crystal, space group, system, functional, result
Li2Pb intermetallic, #63, -, HSE, DOS within ~0.2 eV of EF 0.219 states/eV per atom
Pb2GeSeTe2, #44, lattice parameters set to Pb2SnSeTe2 values, HSE, computed Eg^dir 1.088 eV
InSb2S, #2, -, GGA-PBEsol, cell volume per atom 27.1 Å^3/atom
YFAt2, #8, -, HSE06+D3(BJ), computed bandgap 2.80 eV
tantalum (Ta), #229, uniaxial strain ε = -1.2% along [111], spline MEAM (force field), strain energy Es 1.852 meV/atom; uniaxial tensile stress (negative in compression) -2.629 GPa
Zr3CoAu5Al3 intermetallic, #44, -, N12, cell volume per atom 17.1 Å^3/atom
PdCu4, I4/m, +2.25% uniaxial strain along [001], GGA-PBEsol, lowest ω_opt(Γ) (< 0 if imaginary) 149.3 cm-1
barium zinc silicide Ba2ZnSi, #38, -, GGA-PBEsol, Poisson's ratio νH in the Hill approximation 0.303; polycrystalline longitudinal sound velocity 2.837 km/s; transverse wave speed cT in a polycrystalline solid 1.508 km/s; Debye temperature from elastic wave velocities 158.8 K